Calculated properties

Task: estimate the r2SCAN+rVV10 result for Si2Cl6 adsorbed on a full inhibitor layer of aniline (bound by aniline → C6H6N* + ½ H2; 2.0 per nm²) on bare W(110) (1.48 nm² cell) (remark: not checked against measurements).
Answer: molecular E_ads, negative for exothermic adsorption -2.43 eV

Task: estimate the rev-vdW-DF2//r2SCAN+rVV10 result for RuO4 adsorbed on a full inhibitor layer of HCOOH (bound by HCOOH + OH* → CHO2* + H2O; 1.4 per nm²), less one molecule per cell, on methylated amorphous SiO2 (a model of SiOCH), with 2.8 Si-CH3 and 1.4 OH per nm² (1.45 nm² cell) (remark: not checked against measurements; one patch of a glass that a learned potential made; the slab may have a lower form).
Answer: molecular E_ads, negative for exothermic adsorption -0.43 eV

Task: estimate the rev-vdW-DF2//r2SCAN+rVV10 result for HfCl4 adsorbed on a full inhibitor layer of butyl(dimethylamino)dimethylsilane (bound by SiMe2(nBu)(NMe2) → SiC8H20N* + ½ H2; 1.3 per nm²) on bare Cu(111) surface (1.48 nm² supercell) (remark: not checked against measurements; it binds more strongly between the inhibitors).
Answer: molecular E_ads, negative for exothermic adsorption -0.50 eV

Q: What does optB88-vdW//r2SCAN+rVV10 give for (1-ethyl-1,4-cyclohexadiene)(ethylbenzene)ruthenium adsorbed on a full inhibitor layer of acetic acid (bound by AcOH → C2H3O2* + ½ H2; 7.6 per nm²), less one molecule per cell, on bare Ru(0001) surface (1.57 nm² supercell) (remark: not checked against measurements)?
A: The molecular E_ads, negative for exothermic adsorption is -0.80 eV.

Q: What does optB88-vdW//r2SCAN+rVV10 give for tricarbonyl(trimethylenemethane)ruthenium adsorbed on a full inhibitor layer of aniline (bound by aniline → C6H6N* + ½ H2; 2.0 per nm²), less one molecule per cell, on bare Co(0001) surface (1.47 nm² supercell) (remark: not checked against measurements)?
A: The molecular E_ads, negative for exothermic adsorption is -0.54 eV.

Q: What does r2SCAN+rVV10 give for (2,4-dimethylpentadienyl)(ethylcyclopentadienyl)ruthenium adsorbed on amorphous Ta2O5 with 4.7 OH/nm² (1.27 nm² supercell) (remark: not checked against measurements; one patch of a glass that a learned potential made; the slab has a lower form)?
A: The molecular E_ads, negative for exothermic adsorption is -1.47 eV.

Task: estimate the optB88-vdW//r2SCAN+rVV10 result for RuO4 adsorbed on bare Ir(111) (1.02 nm² cell) (remark: not checked against measurements; a lower, reacted state exists).
Answer: molecular E_ads, negative for exothermic adsorption -2.84 eV

Q: What does r2SCAN+rVV10 give for (2,4-dimethylpentadienyl)(ethylcyclopentadienyl)ruthenium adsorbed on a full inhibitor layer of bis(dimethylamino)dimethylsilane (bound by SiMe2(NMe2)2 → SiC4H12N* + C2H6N*; 1.1 per nm²) on clean TiN(100) (1.78 nm² supercell) (remark: not checked against measurements; its electronic state is in doubt)?
A: The molecular E_ads, negative for exothermic adsorption is -0.74 eV.

Q: What does r2SCAN+rVV10 give for MoO2Cl2 adsorbed on bare tetragonal W2N(001), of the β-Mo2N type (1.46 nm² supercell) (remark: not checked against measurements; the slab has a lower form)?
A: The molecular E_ads, negative for exothermic adsorption is -6.95 eV.

Q: What does RPBE//r2SCAN+rVV10 give for acetone adsorbed on bare Mo(110) (1.12 nm² cell) (remark: not checked against measurements; the adsorbed molecule has a nearly broken bond)?
A: The molecular E_ads, negative for exothermic adsorption is -0.68 eV.

Q: What does rev-vdW-DF2//r2SCAN+rVV10 give for tetrakis(dimethylamido)hafnium adsorbed on a full inhibitor layer of bis(dimethylamino)dimethylsilane (bound by SiMe2(NMe2)2 + H* → SiC4H12N* + C2H7N; 2.0 per nm²), less one molecule per cell, on amorphous TiO2 with 4.1 OH/nm² (1.46 nm² supercell) (remark: not checked against measurements; one patch of a glass that a learned potential made)?
A: The molecular E_ads, negative for exothermic adsorption is -1.59 eV.

Task: estimate the optB88-vdW//r2SCAN+rVV10 result for H2 adsorbed on amorphous Al2O3 at a coverage of 7.2 OH/nm² after conversion of one O-H* site to O-Mo(NᵗBu)₂(NMe₂)* by Mo(NᵗBu)₂(NMe₂)₂ with release of HNMe₂ (2.22 nm² supercell) (remark: not checked against measurements; one patch of a glass that a learned potential made; the precursor's own reaction is doubtful; the slab has a lower form).
Answer: molecular E_ads, negative for exothermic adsorption -0.10 eV

Q: What does r2SCAN+rVV10 give for tetrakis(dimethylamido)molybdenum adsorbed on amorphous Si3N4 with 4.3 NH2 and 4.3 NH per nm² (1.16 nm² cell) (remark: not checked against measurements; one patch of a glass that a learned potential made; the reference surface relaxed to a lower form; the slab has a lower form)?
A: The molecular E_ads, negative for exothermic adsorption is -0.83 eV.

Task: estimate the rev-vdW-DF2//r2SCAN+rVV10 result for MoO2Cl2 adsorbed on bare C54 TiSi2(001) surface (1.57 nm² supercell) (remark: not checked against measurements; the slab has a lower form).
Answer: molecular E_ads, negative for exothermic adsorption -5.18 eV

Task: estimate the optB88-vdW//r2SCAN+rVV10 result for tricarbonyl(trimethylenemethane)ruthenium adsorbed on a full inhibitor layer of butanethiol (bound by BuSH + OH* → C4H9S* + H2O; 3.0 per nm²), less one molecule per cell, on hydroxylated m-ZrO2(-111) surface (4.5 bridging OH/nm²) (1.33 nm² supercell) (remark: not checked against measurements).
Answer: molecular E_ads, negative for exothermic adsorption -1.14 eV

Q: What does r2SCAN+rVV10 give for (cyclopentadienyl)tris(dimethylamido)hafnium adsorbed on a full inhibitor layer of butylamine (bound by BuNH2 + OH* → C4H10N* + H2O; 4.2 per nm²), less one molecule per cell, on amorphous HfO2 with 6.7 OH/nm² (1.19 nm² supercell) (remark: not checked against measurements; one patch of a glass that a learned potential made)?
A: The molecular E_ads, negative for exothermic adsorption is -0.81 eV.

Q: What does r2SCAN+rVV10 give for MoCl5 adsorbed on a full inhibitor layer of (dimethylamino)trimethylsilane (bound by SiMe3(NMe2) + H* → SiC3H9* + C2H7N; 2.5 per nm²) on amorphous Si2N2O functionalized with NH2 at 1.7/nm², OH at 3.4/nm² and NH at 3.4/nm² (1.18 nm² supercell) (remark: not checked against measurements; one patch of a glass that a learned potential made; the slab has a lower form)?
A: The molecular E_ads, negative for exothermic adsorption is -0.58 eV.